{"compound": "clean Ru(0001) surface", "system": "Pt atom (in C2H6Pt; bonded to 2 C, and to 3 Ru of the surface) of reacted Pt(MeCp)Me3 (split into C2H6Pt (on Ru), C6H7 (on Ru) and CH3 (on Ru)), surface coverage 0.99 nm⁻²", "method": "RPBE ΔSCF on r2SCAN+rVV10 geometries", "remark": "not checked against measurements; other products may be lower; less sure for a transition metal in a compound", "core-level Pt 4f7/2 binding-energy shift (relative to Pt bonded to 8 C in gaseous Pt(MeCp)Me3, after adding the adsorbate-free surface's work function) [eV]": -2.19}